K2NiO2 (space group I4/mmm), biaxially strained by -2.4% in the (001) plane by PW91 (remark: without LO-TO splitting) -> top zone-centre optical mode 795 cm-1
alpha-quartz silica (space group P3221) by GGA-PBEsol -> a 4.958 Å, c-axis lattice parameter 5.452 Å, ρ 2.579 g/cm^3, mean nearest-neighbor separation 1.621 Å, shortest Si–neighbor distance in the first coordination shell 1.621 Å, d_max from Si to its first coordination shell 1.625 Å [experiment: a = 4.9, c = 5.39 Å (α quartz, 298 K), density = 2.65 g/cm³ (β-quartz (low-temperature, trigonal), 298 K)]
hafnium diselenide (HfSe2) (space group P21/c) by GGA-PBE -> atomic volume 23.7 Å3/atom
wurtzite magnesium telluride, +2% biaxial strain parallel to (11-20), zero out-of-plane strain by GGA-PBEsol (remark: without LO-TO splitting) -> top zone-centre optical mode 249 cm-1
ordered Si2.5Ge0.5N4 (space group Pm) by r²SCAN -> atomic volume 10.7 Å3/atom
HgMoNSb (space group P3m1) by MACE-MPA-0 (machine-learned potential) -> elastic stiffness constant C44 11.15 GPa, Hill-averaged Poisson ratio 0.343, longitudinal wave speed cL in a polycrystal 2.934 km s⁻¹, polycrystalline transverse sound velocity 1.436 km s⁻¹, elastic Debye temperature θD 161.1 K
α-zinc phosphide, biaxially strained by -0.8% in the (001) plane by GGA-PBE -> computed direct band gap 0.303 eV [experiment: unstrained Zn3P2 (P42/nmc): band gap = 1.5 eV]
Fe3Co3Pt2 (space group Pmmm), +2.25% [100] uniaxial strain by GGA-PBEsol -> average DOS within approximately ±0.2 eV of the Fermi level 1.001 states/eV per atom, near-EF spin polarization -56.49 %, largest on-site spin moment 2.780 μB, energy relative to the unstrained structure 2.915 meV atom⁻¹
A15 trivanadium silicide (space group Pm-3n) by BLYP -> E_form -0.31 eV atom⁻¹ [experiment: formation enthalpy = -36.9 kcal/mol, or -0.4 eV/atom (298 K)]
Ca2OsH6 (space group Fm-3m), on the lattice of Sr2OsH6 by GGA-PBEsol -> static relative permittivity 16.3
ScB3N4 (space group C2/m), lattice parameters set to AlB3N4 values by rev-vdW-DF2 -> computed direct band gap 1.245 eV
Hf2TiS6 (space group P-3m1), +1.6% biaxial strain parallel to (0001), zero out-of-plane strain by PBE+D3(BJ) -> hole effective mass mh* harmonically averaged over directions 0.640 m₀, energy relative to the unstrained structure 5.115 meV atom⁻¹, average in-plane stress (tensile positive) 2.612 GPa
Li2TaNbO6 (space group R3), uniaxial ε_[1-100] = +4.5%, ε⊥ = 0 by HSE06@PBE -> computed VBM–CBM gap 5.25 eV
hexagonal gadolinium oxide (space group P-3m1) by optB86b-vdW+U -> magnetization M 2.80 μ_B/atom
Ta2W2Ge3Si5 (space group Pm) by BLYP -> computed VBM–CBM gap 0.00 eV
EuAu3Ge (space group P4/nmm) by PBE+U -> magnetization M 0.00 μ_B/atom
vanadium nitride (VN) (space group Fm-3m), lattice parameters set to NbN values by revPBE -> ⟨vF⟩ 2.468 10⁵ m/s, near-EF spin polarization 68.23 %, largest on-site spin moment 1.467 μB
InB2P3 (space group Imm2) by MACE-MPA-0 (machine-learned potential) (remark: without LO-TO splitting) -> top zone-centre optical mode 486 cm-1
EuAsP9 (space group Cmc21) by PBE+U -> E_form -0.23 eV atom⁻¹
VNi3Si8 (space group Cmmm) by r²SCAN -> average DOS within approximately ±0.4 eV of the Fermi level 0.387 states/eV per atom
PtIrSi2 (space group Pmn21), biaxially strained by -1% in the (001) plane by GGA-PBE -> atomic volume 14.8 Å3/atom
Ni3PdSi4 (space group Pm) by GGA-PBEsol -> average DOS within approximately ±0.2 eV of the Fermi level 0.285 states/eV per atom
CrMoO6 (space group P4/n) by r²SCAN (remark: doubtful: it relaxed to a cell whose proportions differ from the given one's by over 8%) -> atomic volume 13.2 Å3/atom
Zn4SeTe3 (space group Pm) by DFT-LDA -> conduction-band effective mass 0.08 m₀